Computed values

r2SCAN+rVV10 predicts that ZrN(100) [Fm-3m] grown on ZnAl2Te4(100) [I-4] (remark: this method failed a lab check: work of separation) has a work of separation per unit area of 0.761 J m-2.
r2SCAN+rVV10 predicts that a bilayer of Pd3Pb2Te2 has a separation energy per unit area of 0.568 J m-2, a shear stiffness of 30.6 GPa/nm and a vertical gap between the layers' outermost atomic centres of 2.28 angstrom.
r2SCAN+rVV10 gives P21/m Pt6Si5(001) on R-3m PtCoO2(01-12) a work of separation per unit area of 2.75 J m-2, a minimum atom–atom distance between film and substrate of 1.74 angstrom and a Φ(Pt6Si5) − Φ(PtCoO2) of 0.204 eV.
r2SCAN+rVV10 with HSE06 band edges predicts that YB6(111) [Pm-3m]/BaMg2As2(0001) [P-3m1] (remark: this method failed a lab check: a barrier's change between two metals on one substrate) has a Schottky barrier to the conduction band of 0.484 eV and a Schottky barrier to the valence band of 1.09 eV.
r2SCAN+rVV10 gives AlF3(10-11) [R-3c] grown on BN(0001) [P63/mmc] a work of separation per unit area of 0.159 J m-2, a minimum atom–atom distance between film and substrate of 2.75 angstrom and a dipole-induced potential shift at the interface of 0.152 eV.
r2SCAN+rVV10 with HSE06 band edges predicts that Rb2Se(110) [Fm-3m] covered by NaCl(100) [Fm-3m] has a valence band lineup (NaCl measured from Rb2Se) of -3.03 eV and a conduction band lineup (NaCl measured from Rb2Se) of 1.02 eV.
r2SCAN+rVV10 gives ThOS(001) [P4/nmm] grown on AlGaAs2(001) [P-4m2] [zincblende (100)] a work of separation per unit area of 0.994 J m-2, a minimum atom–atom distance between film and substrate of 2.57 angstrom and a dipole-induced potential shift at the interface of -0.202 eV.
r2SCAN+rVV10 with HSE06 band edges gives P-3m1 SrZn2As2(10-11) on Amm2 BaTiO3(100) a valence band lineup (SrZn2As2 measured from BaTiO3) of 3.44 eV and a conduction band lineup (SrZn2As2 measured from BaTiO3) of 1.01 eV.
r2SCAN+rVV10 with HSE06 band edges predicts that CdCl2 on MoO3 has a conduction band lineup (CdCl2 measured from MoO3) of 3.02 eV.
r2SCAN+rVV10 with HSE06 band edges predicts that P-3m1 Tm2O2S(0001) on Fm-3m Ar(111) (remark: 4f levels left out) has a valence band lineup (Tm2O2S measured from Ar) of 5.12 eV and a conduction band lineup (Tm2O2S measured from Ar) of -1.16 eV.
r2SCAN+rVV10 predicts that CuAlO2(10-10) [P63/mmc] grown on BaWO4(001) [I41/a] has a work of separation per unit area of 0.538 J m-2, a minimum atom–atom distance between film and substrate of 2.02 angstrom and a dipole-induced potential shift at the interface of 1.30 eV.
r2SCAN+rVV10 predicts that YCu5(0001) [P6/mmm] grown on LuRh2(111) [Fd-3m] has a work of separation per unit area of 4.23 J m-2, a minimum atom–atom distance between film and substrate of 2.56 angstrom and a Φ(YCu5) − Φ(LuRh2) of -1.20 eV.